Calculated properties

## lutetium fluoride (LuF3) (No. 221), neutral fluorine monovacancy, 32-site supercell
N12 results
remark: doubtful
net magnetic moment of the simulation cell (spin only): 0.333 μ_B

## PtN2 (Pa-3), Ir substituting for Pt, 1 in 8
BEEF-vdW results
energy of substitution: 0.12 eV

## MgTi2C (No. 166), (11-20) face, 6.1 Å thin film
HSE06 results
computed energy band gap: 0.00 eV

## Zr3V2Ge3 (No. 193)
LDA results
DOS near E_F (about ±0.4 eV): 0.680 states/eV per atom

## IrCuAl2 (No. 67), aluminum-site germanium (14-fold site), 1 in every 24 substituted
PBEsol results
energy of substitution: 1.71 eV

## delta′-dititanium nitride, titanium-site silver, 1 in every 20 substituted
HSE06 results
energy of substitution: 3.98 eV

## HfTi3As2P2 (No. 156), (11-20) face, 7.1 Å thin film
PBEsol results
vacuum work function: 4.28 eV

## FeBiO4 (No. 109), (1 1 0) face, 7.3 Å thin film
SevenNet-0 (machine-learned potential) results
surface energy γ: 0.66 J/m2

## Mg4PtCu (No. 97), (1 0 0) face, 6.4 Å thin film
r²SCAN+D3(BJ)-ATM results
remark: doubtful
DOS near E_F (about ±0.2 eV): 0.380 states/eV per atom

## ZrCr2Al4 (No. 139), neutral chromium monovacancy, 28-site supercell
PBEsol results
remark: doubtful: the cells may differ in a second way, such as a distortion that only some of them made, so their differences needn't come from the stated change
DOS near E_F (about ±0.4 eV): 0.706 states/eV per atom

## K5AuO2Te (No. 123)
PBEsol results
average electron effective mass: 0.93 m₀

## stannite Cu2HgSiTe4
r2SCAN results
atomic volume: 28.0 Å³/atom